Calculated properties

Task: estimate the CCSD(T)//ωB97X-D3(BJ) result for the gas-phase protolysis Si(CH3)3(N(CH3)2) + CH3OH → Si(CH3)3(OCH3) + HN(CH3)2.
Answer: 298 K reaction enthalpy -49.4 kJ mol⁻¹

Task: estimate the DFT-r2SCAN result for AlN:Be,O (layered hexagonal, planarity enforced, Be = 4.17% of cations, O = 4.17% of anions) (fully relaxed Al$_{46}$Be$_2$N$_{46}$O$_2$ supercell, one special quasi-random structure) (remark: not checked against measurements).
Answer: total energy relative to the wurtzite structure 232.8 meV per formula unit

Task: estimate the scalar-relativistic Hartree-Fock result for a pair of neutral F and Pt atoms in vacuum (lowest state found, E(AB) − E(A) − E(B)) (remark: not checked against measurements; lacks spin-orbit coupling, which matters here).
Answer: E$_{int}$ at R = 0.8 Å 187.7 eV, E$_{int}$ at R = 0.9 Å 113.7 eV, E$_{int}$ at R = 1 Å 69.09 eV, E$_{int}$ at R = 1.1 Å 41.12 eV, E$_{int}$ at R = 1.2 Å 23.58 eV and E$_{int}$ at R = 1.3 Å 12.79 eV

Task: estimate the r2SCAN on r2SCAN+rVV10 geometries result for a C atom (in a molecule with no bond to the surface; bonded to 2 C and F; one of 2 alike) of intact adsorbed hexafluorobutadiene on OH-terminated amorphous SiO$_2$ (4.1 OH nm⁻²) (adsorbed at a surface density of 0.69 × 10¹⁴ per cm²) (remark: one small patch, and a learned potential made the glass; the surface is metastable, as it has a lower form).
Answer: ground-state partial charge on C from Bader analysis 0.69 e, final-state partial charge on C from Bader analysis, including the charge of the core hole -0.54 e, extra electrons in the adsorbate's Bader volumes with the core hole relative to the ground state (overestimate of charge transfer) 0.05 and CLS_max − CLS_min for C 1s over like atoms (initial state) 0.09 eV

Q: What does r2SCAN+rVV10//rev-vdW-DF2 give for the conversion of one adsorbed C$_2$H$_6$ to 2 adsorbed CH$_3$ species on Ru/Si-terminated, (110)-oriented RuSi with the CsCl crystal structure (remark: the same calculation in rev-vdW-DF2 missed its lab check)?
A: The forward barrier E$_a$,fwd, referenced to the adsorbed reactant is 2.69 eV and the E$_a$,app (from the gas-phase reactant) is 2.39 eV.

Task: estimate the transition-state theory on rev-vdW-DF2//r2SCAN+rVV10 result for the reaction HfCpCl3 → Hf(C5H5)Cl2* + Cl* (HfCpCl3 = trichloro(cyclopentadienyl)hafnium) at a full inhibitor layer of acetylacetone (enol) (bound by Hacac → C5H7O2* + ½ H2; 2.7 per nm²), less one molecule per cell, on clean tungsten (110) surface (supercell area 1.48 nm², p$_{gas}$ = 10 Pa) (remark: not checked against measurements; the product can fall back, so it assumes a further step that takes 1 s; with estimated vibrations).
Answer: log₁₀ of the net reaction rate per surface site (s⁻¹) at 150 °C, side reactions ignored -2.1, log₁₀ of the net reaction rate per surface site (s⁻¹) at 250 °C, side reactions ignored -1.7 and log₁₀ of the net reaction rate per surface site (s⁻¹) at 350 °C, side reactions ignored -1.4

Task: estimate the B2GP-PLYP-D3(BJ)//ωB97X-D3(BJ) result for gaseous ZnH(NiPr2) (name: (diisopropylamido)hydridozinc) (remark: not checked against measurements).
Answer: vertical ionization potential 7.45 eV and IP_ad 7.21 eV

Q: What does ωB97M-V//ωB97X-D3(BJ) give for the gas-phase dissociative electron attachment e⁻ + GeH3(OSiMe3) → GeH3 + OSiMe3⁻ (remark: not checked against measurements)?
A: The thermochemical onset at 0 K is 1.49 eV.

Task: estimate the DFT-HSE06 result for interstitial Cl in monoclinic As$_2$Se$_3$ (remark: a lower state may be missing; this method missed its lab check).
Answer: transition level ε(+/-) measured from the VBM 0.83 eV and transition level ε(+/-) measured down from the CBM 1.23 eV

Q: What does r2SCAN+rVV10 give for bis(ethylcyclopentadienyl)ruthenium adsorbed on a full inhibitor layer of (dimethylamino)trimethylsilane (bound by SiMe3(NMe2) → SiC5H14N* + ½ H2; 2.0 per nm²) on clean cobalt (0001) surface (1.47 nm² periodic slab model) (remark: not checked against measurements)?
A: The adsorption energy of the intact molecule, negative when bound is -0.89 eV.

Q: What does rev-vdW-DF2 on r2SCAN+rVV10 geometries give for the reaction Si-CH3 + H2O → Si-OH + CH4 of one molecule with one Si-CH3 bond in porous organosilica glass (SiCOH) with Me/Si = 2/3 (simulation cell: Si$_{27}$C$_{18}$O$_{45}$H$_{54}$) (1.83 Å bond selected for a low-energy activated complex, first shell of 3 O and 1 C for the attacked Si, 3 H and 1 Si for the leaving C, Si–C–neighbor angles 110°, 110°, 112°) (remark: the same calculation in r2SCAN+rVV10 missed its lab check on reaction energies; the glass is a bond-switching model)?
A: The final-state energy relative to the free reactant molecule and pristine glass (by-product in the gas phase, negative if exoergic) is -1.03 eV.

Task: estimate the transition-state theory on HSE06-D3(BJ)//r2SCAN+rVV10 result for trimethylaluminium adsorbed on a full inhibitor layer of (dimethylamino)trimethylsilane (bound by SiMe3(NMe2) + H* → SiC3H9* + C2H7N; 2.7 per nm²), less one molecule per cell, on amorphous Al2O3 with 7.2 OH per nm² (1.11 nm² cell) (remark: not checked against measurements; one patch of a glass that a learned potential made; the slab has a lower form; with estimated vibrations).
Answer: Arrhenius desorption activation energy of the intact molecule at 250 °C 1.80 eV, log10 of the rate coefficient for molecular desorption in s⁻¹ at 150 °C -2.5, log10 of the rate coefficient for molecular desorption in s⁻¹ at 250 °C 1.6 and log10 of the rate coefficient for molecular desorption in s⁻¹ at 350 °C 4.4

Task: estimate the ωB97X-D3(BJ) result for gaseous OsBr (name: osmium monobromide).
Answer: ZPE correction 0.018 eV and harmonic wave number ν̃_harm 289 1/cm

Q: What does ωB97X-D3(BJ) give for gaseous CoCl2(NH3)⁻ (triplet, in loosely held pieces, anion of: amminedichlorocobalt)?
A: The shortest cobalt–chlorine distance is 2.177 angstrom and the d(Co–N) is 3.331 angstrom.

Q: What does DFT-r2SCAN give for K replacing Al in AlN (energetically preferred configuration in each charge state) (remark: the spin is unsure; not checked against measurements)?
A: The relaxation volume in charge state 0 is 15.6 Å3, the slope of the defect formation energy versus biaxial strain in the (001) plane (tensile positive) for charge state 0 is -319 meV/%, the strain derivative of the defect formation energy for uniaxial stress along [100] (tensile strain positive), charge state 0, minimum over defect orientations is -122 meV/% and the strain derivative of the defect formation energy for uniaxial stress along [100] (tensile strain positive), charge state 0, maximum over defect orientations is -109 meV/%.

Task: estimate the ωB97X-D3(BJ) result for the gas-phase abstraction Ru(EtCp)2 + CH3 → Ru(cyclo[C(CHCH3)CHCHCHCH])(EtCp) + CH4.
Answer: q$_{Hirshfeld}$(Ru) in product 1 0.30 e, r(C–H) for the bond formed in the second product 1.10 angstrom, C–H Mayer bond order in the second product (new bond) 1.00 and C Hirshfeld charge (product 2) -0.17 e